Computed values

Crystal & Space group & System & Functional & Calculated bandgap [eV] \\
\hline
C$_{6}$H$_{10}$Cl$_{4}$N$_{4}$Ni & P$\bar{1}$ & with the lattice vectors of C$_{6}$H$_{10}$Cl$_{4}$N$_{4}$Pt & RS-DDH & 5.51 \\
MgCdS2 & P3m1 & +2% biaxial strain in the (10-10) plane, other dimensions held & r²SCAN & 2.32 \\
CuPbSiP$_{3}$ & Cm & - & HSE06 & 0.00 \\
WV$_{2}$O$_{6}$ & C2 & spin polarization neglected & HSE06 & 0.00 \\